ZrBr₄* + AlI₂* → AlBrI₂* + ZrBr₃* over Al-terminated ZrAl₃(110) in the D0_23 structure; rev-vdW-DF2 (remark: further bonds break past the saddle); d(Zr–Br) at the transition state for the bond being cleaved 3.49 angstrom; d_TS(Br-Al), forming bond 2.56 angstrom; absolute value of the transition-state imaginary frequency, frozen slab 34 cm^-1; transition-state net Bader charge of the adsorbate -1.90 e; E_ZPE(TS) − E_ZPE(IS) -0.01 eV